Computed values

We ran harmonic transition-state theory on RPBE//rev-vdW-DF2 on the loss of one H atom from adsorbed CH3CH2I to the Mo(110) surface, leaving CH2CH2I* and H*, at a fluorine precoverage of 10.7 atoms per nm² (1.12 nm² cell) (remark: the layer has a lower arrangement that the search missed; the barrier may be too high, as the path starts above the reactants' lowest state; the layer rearranges into a higher form than its reference, and a lower one may exist; any barrier to entering the layer is left out) and found that its log10 of the reactive sticking coefficient at 300 °C, neglecting site blocking by the layer is -14.9. We ran harmonic transition-state theory on RPBE//rev-vdW-DF2 on the loss of one F atom from adsorbed RuOF4 to the Ru(0001) surface, leaving RuOF3* and F*, at a boron precoverage of 23.6 atoms per nm² (1.02 nm² cell) (remark: the layer has a lower arrangement that the search missed; the search may have missed a lower arrangement of the layer; may be too fast, as any rise to the separated fragments isn't counted) and found that its log10 of the probability of reaction per surface impingement from the gas at 300 °C is 0.0. When the conversion of adsorbed HCOOH to adsorbed COOH plus adsorbed hydrogen on Ir(211) covered beforehand by 1.6 hfac per nm² (1.82 nm² cell, hfac: hexafluoroacetylacetonate) is calculated with harmonic transition-state theory on RPBE//rev-vdW-DF2 (remark: the barrier may be too high, as the path starts above the reactants' lowest state; the path may rise further; any barrier to entering the layer is left out; only an estimate, as no saddle converged), the log10 of the reactive sticking coefficient at 300 °C, neglecting site blocking by the layer is -4.8.